First-principles data

formula & case & functional & remark & result \\
\hline
hydroxylated monoclinic ($\bar{1}$11) HfO$_{2}$ with surface densities of 2.3 × 10¹⁴ cm⁻² terminal OH, 2.3 × 10¹⁴ cm⁻² bridging OH and 2.3 × 10¹⁴ cm⁻² H$_{2}$O & surface O atom (bonded to Hf, and to C of the adsorbate; accepting an H bond from O; 0.2 Å above the adsorbate-free surface's top heavy atom) beside reacted hexafluorobutadiene (split into F (on Hf) and C4F5 (on O)), coverage 0.76 per nm² & HSE06 ΔSCF on r2SCAN+rVV10 geometries & its lab check passed, but had no case like this; other products may be lower & E$_{B}$(O 1s) (adsorbate-free surface E$_{vac}$ = 0, calibrated to one experimental line) 536.68 eV; ΔE$_{B}$(O 1s) relative to the substrate line 1.96 eV \\
hydroxylated α-cristobalite SiO$_{2}$(101) (single silanols, 4.9 OH/nm²) & surface O atom (bonded to Si, and to Mo of the adsorbate; 0.4 Å below the adsorbate-free surface's top heavy atom) beside the adsorbed product of the step O-H* + Mo(NMe2)4 → O-Mo(NMe2)3* + HNMe2, coverage 0.61 per nm² & r2SCAN ΔSCF on r2SCAN+rVV10 geometries & its lab check passed, but had no case like this; the product may have lower forms & E$_{B}$(O 1s) (adsorbate-free surface E$_{vac}$ = 0, calibrated to one experimental line) 536.43 eV; ΔE$_{B}$(O 1s) relative to the substrate line -1.55 eV; initial-state O 1s chemical shift referenced to the substrate signal -0.60 eV; final-state contribution to the O 1s core-level shift relative to the substrate peak -0.95 eV \\
OH-terminated anatase TiO$_{2}$(001) (4.7 terminal OH nm⁻²) & O atom (in C6H15O3Ti; bonded to C and Ti, and to Ti of the surface) of the adsorbed product of the step O-H* + Ti(OEt)4 → O-Ti(OEt)3* + EtOH, coverage 0.78 per nm² & HSE06 ΔSCF on r2SCAN+rVV10 geometries & its lab check passed, but had no case like this; the real surface's full reconstruction is left out; the product may have lower forms & E$_{B}$(O 1s) (adsorbate-free surface E$_{vac}$ = 0, calibrated to one experimental line) 537.08 eV; ΔE$_{B}$(O 1s) relative to the substrate line 1.32 eV \\
hydroxylated α-Al2O3(0001), with 15.3 bridging OH per nm² & O atom (bonded to C and Al; accepting an H bond from O; one of 3 alike) of intact adsorbed Al(OiPr)3, coverage 0.73 per nm² & HSE06 ΔSCF on r2SCAN+rVV10 geometries & its lab check passed, but had no case like this & E$_{B}$(O 1s) (adsorbate-free surface E$_{vac}$ = 0, calibrated to one experimental line) 535.51 eV; ΔE$_{B}$(O 1s) relative to the substrate line 1.35 eV \\
hydroxyl-terminated hexagonal La$_{2}$O$_{3}$(0001) with a surface OH density of 10.0 nm⁻² & O atom (in C8H20N2OTa; bonded to H and Ta; accepting an H bond from O) of the adsorbed product of the step O-Ta(NtBu)(NEt2)2* + H2O → O-Ta(NtBu)(NEt2)(OH)* + HNEt2 (earlier: Ta(NtBu)(NEt2)3 binds at O-H and loses NEt2 as HNEt2), coverage 0.83 per nm² & HSE06 ΔSCF on r2SCAN+rVV10 geometries & its lab check passed, but had no case like this; one of several forms of this termination; the surface is metastable, as it has a lower form; the product may have lower forms; a little less sure, as it converged slowly & E$_{B}$(O 1s) (adsorbate-free surface E$_{vac}$ = 0, calibrated to one experimental line) 535.34 eV \\
hydroxyl-terminated wurtzite ZnO(0001) with bridging OH at a surface density of 5.6 nm⁻² & surface O atom (bonded to Zn, and to B of the adsorbate; accepting an H bond from O; 0.5 Å above the adsorbate-free surface's top heavy atom) beside intact adsorbed BCl3, coverage 0.92 per nm² & r2SCAN ΔSCF on r2SCAN+rVV10 geometries & its lab check passed, but had no case like this; the slab has an unscreened polarization field; the slab's own field lowers the top's lines by roughly 0.2 eV against the substrate's; at best metastable, as a reacted form is lower; a bond of the surface opens & E$_{B}$(O 1s) (adsorbate-free surface E$_{vac}$ = 0, calibrated to one experimental line) 533.65 eV; ΔE$_{B}$(O 1s) relative to the substrate line 0.38 eV; initial-state O 1s chemical shift referenced to the substrate signal -0.60 eV \\